The reaction O-[C3H9Si]* + Hf(OtBu)4 → O-Hf(OtBu)3* + [C3H9Si]OtBu (Hf(OtBu)4 = tetrakis(tert-butoxo)hafnium) at a full inhibitor layer of (dimethylamino)trimethylsilane (bound by SiMe3(NMe2) + H* → SiC3H9* + C2H7N; 2.8 per nm²) on amorphous SiO2 with 4.1 OH per 100 Å² of surface (slab cell with a surface area of 1.45 nm²) was studied in rev-vdW-DF2//r2SCAN+rVV10 (remark: not checked against measurements; one patch of a glass that a learned potential made; the slab has a lower form), where its ETS − E(separated reactants) equals 2.25 eV, its activation energy from the adsorbed state equals 2.99 eV, its ΔE, separated reactants → adsorbed products equals 2.03 eV and its energy of the separated products relative to the separated reactants equals -0.13 eV.

The reaction RuO4 → RuO3* + O* at a full inhibitor layer of 2,2,6,6-tetramethyl-3,5-heptanedione (enol) (bound by Hthd → C11H19O2* + ½ H2; 1.9 per nm²) on bare (0001) face of ruthenium (slab cell with a surface area of 1.57 nm²) was studied in optB88-vdW//r2SCAN+rVV10 (remark: not checked against measurements; from a constrained structure, not a true saddle; the inhibitors move aside, over an unknown barrier; the top may be a constrained point on the way into the layer), where its ETS − E(separated reactants) equals -0.88 eV and its transition-state energy difference between the inhibited and uninhibited surfaces (inhibited − uninhibited, each at its best site) equals 3.68 eV.

Within r2SCAN+rVV10, the reaction C4H9S* + H2 → BuSH + H* at a full inhibitor layer of butanethiol (bound by BuSH → C4H9S* + ½ H2; 6.1 per nm²) on bare (111) face of copper (slab cell with a surface area of 1.48 nm²) (remark: this method missed its lab check on layers' densities and losses; a higher saddle may lie on the way) is found to have an ETS − E(separated reactants) of 1.17 eV and a maximum activation energy from any minimum along the reaction path of 0.84 eV.

The reaction O-H* + Mo(PhEt)2 → O-Mo(PhEt)(PhEt·H)* (Mo(PhEt)2 = bis(ethylbenzene)molybdenum) at a full inhibitor layer of (dimethylamino)trimethylsilane (bound by SiMe3(NMe2) + H* → SiC3H9* + C2H7N; 2.7 per nm²) on amorphous Al2O3 with 7.2 OH per 100 Å² of surface (slab cell with a surface area of 1.11 nm²) was studied in optB88-vdW//r2SCAN+rVV10 (remark: not checked against measurements; a spectator ligand has slipped on or left its metal; one patch of a glass that a learned potential made; the slab has a lower form), where its ETS − E(separated reactants) equals 3.07 eV, its transition-state energy difference between the inhibited and uninhibited surfaces (inhibited − uninhibited, each at its best site) equals 3.04 eV and its ΔE, separated reactants → adsorbed products equals 1.94 eV.

The reaction Ru(C6H6)(chd) → Ru(chd)* + C6H6* (Ru(C6H6)(chd) = (benzene)(1,3-cyclohexadiene)ruthenium) at a full inhibitor layer of acetylacetone (enol) (bound by Hacac → C5H7O2* + ½ H2; 3.4 per nm²) on bare TiN(100) (1.78 nm² cell) was studied in rev-vdW-DF2//r2SCAN+rVV10 (remark: not checked against measurements; a structure isn't fully relaxed; a surface atom is drawn up, over an unknown barrier; from a constrained structure, not a true saddle; its electronic state is in doubt), where its ETS − E(separated reactants) equals 5.78 eV, its activation energy from the adsorbed state equals 6.30 eV and its transition-state energy difference between the inhibited and uninhibited surfaces (inhibited − uninhibited, each at its best site) equals 6.47 eV.

Within optB88-vdW//r2SCAN+rVV10, the reaction N-H* + MoO2Cl2 → N-MoO2Cl* + HCl at a full inhibitor layer of acetylacetone (enol) (bound by Hacac + NH2* → C5H7O2* + NH3; 3.4 per nm²), less one molecule per cell, on non-crystalline Si3N4 with 4.3 surface NH2 and 4.3 surface NH per square nanometer (slab cell with a surface area of 1.16 nm²) (remark: not checked against measurements; its edge-sharing tetrahedra may be unusually reactive; one patch of a glass that a learned potential made; the slab has a lower form) is found to have an ETS − E(separated reactants) of 0.12 eV, an activation energy from the adsorbed state of 1.18 eV, a ΔE, separated reactants → adsorbed products of -0.05 eV and an energy of the separated products relative to the separated reactants of 0.38 eV.

Within rev-vdW-DF2//r2SCAN+rVV10, the reaction O-H* + Hf(NMe2)4 → O-Hf(NMe2)3* + HNMe2 (Hf(NMe2)4 = tetrakis(dimethylamido)hafnium) at a full inhibitor layer of bis(dimethylamino)dimethylsilane (bound by SiMe2(NMe2)2 + H* → SiC4H12N* + C2H7N; 2.0 per nm²) on amorphous TiO2 with 4.1 OH per 100 Å² of surface (slab cell with a surface area of 1.46 nm²) (remark: not checked against measurements; from a constrained structure, not a true saddle; one patch of a glass that a learned potential made; the true top may be higher) is found to have an ETS − E(separated reactants) of -0.04 eV, an activation energy from the adsorbed state of 0.71 eV and a transition-state energy difference between the inhibited and uninhibited surfaces (inhibited − uninhibited, each at its best site) of 1.73 eV.

The reaction MoO2Cl2 → MoO2Cl* + Cl* at a full inhibitor layer of hexafluoroacetylacetone (enol) (bound by Hhfac → C5HO2F6* + ½ H2; 2.6 per nm²) on bare Mo(110) (1.54 nm² cell) was studied in rev-vdW-DF2//r2SCAN+rVV10 (remark: not checked against measurements; the top may be a constrained point on the way into the layer), where its ETS − E(separated reactants) equals 1.91 eV.

Within rev-vdW-DF2//r2SCAN+rVV10, the reaction Hf(NEtMe)4 → Hf(NEtMe)3* + NEtMe* (Hf(NEtMe)4 = tetrakis(ethylmethylamido)hafnium) at a full inhibitor layer of butylphosphonic acid (bound by BuPO3H2 → PC4H10O3* + ½ H2; 5.4 per nm²) on bare (110) face of tungsten (slab cell with a surface area of 1.48 nm²) (remark: not checked against measurements; a surface atom is drawn up, over an unknown barrier; its electronic state is in doubt; the inhibitors move aside, over an unknown barrier; the top may be a constrained point on the way into the layer) is found to have an ETS − E(separated reactants) of 9.13 eV and a transition-state energy difference between the inhibited and uninhibited surfaces (inhibited − uninhibited, each at its best site) of 11.83 eV.

Within ωB97M-V//r2SCAN+rVV10, the reaction O-[C3H9Si]* + MoO2Cl2 → O-MoO2Cl* + [C3H9Si]Cl at a full inhibitor layer of (dimethylamino)trimethylsilane (bound by SiMe3(NMe2) + H* → SiC3H9* + C2H7N; 3.0 per nm²) on hydroxylated monoclinic ZrO2(-111) facet bearing 4.5 bridging OH groups per square nanometer (slab cell with a surface area of 1.33 nm²) (remark: not checked against measurements; the top may be a constrained point on the way into the layer) is found to have an ETS − E(separated reactants) of 0.55 eV.

The reaction [C4H9S]* + MoO2Cl2 → Cl* + [C4H9S]MoO2Cl at a full inhibitor layer of butanethiol (bound by BuSH → C4H9S* + H*; 5.1 per nm²) on clean (001) surface of C54-TiSi2 (slab cell with a surface area of 1.57 nm²) was studied in optB88-vdW//r2SCAN+rVV10 (remark: not checked against measurements; from a constrained structure, not a true saddle; the slab has a lower form; the true top may be higher), where its ETS − E(separated reactants) equals 0.24 eV and its activation energy from the adsorbed state equals 1.00 eV.

Within optB88-vdW//r2SCAN+rVV10, the reaction [C4H9S]* + Hf(MeCp)2Me2 → Me* + [C4H9S]Hf(MeCp)2Me (Hf(MeCp)2Me2 = dimethylbis(methylcyclopentadienyl)hafnium) at a full inhibitor layer of butanethiol (bound by BuSH + OH* → C4H9S* + H2O; 3.3 per nm²), less one molecule per cell, on amorphous HfO2 with 6.7 OH per 100 Å² of surface (slab cell with a surface area of 1.19 nm²) (remark: not checked against measurements; one patch of a glass that a learned potential made) is found to have an ETS − E(separated reactants) of 0.23 eV, an activation energy from the adsorbed state of 1.40 eV, a ΔE, separated reactants → adsorbed products of 0.19 eV and an energy of the separated products relative to the separated reactants of 1.61 eV.

The reaction Si-C + NH3 → Si-NH2 + H-C of one molecule with one Si-C bond in hydrogenated a-SiCN containing 39 atom % H (Si36N22C28H54 supercell) (lowest among the bonds of this kind examined) was studied in r2SCAN on r2SCAN+rVV10 geometries (remark: barely checked against measurements; the glass is a bond-switching model; probably about 0.2 eV too low, to judge by coupled cluster on molecules), where its energy of the activated complex relative to the free gas and the bare glass equals 0.75 eV.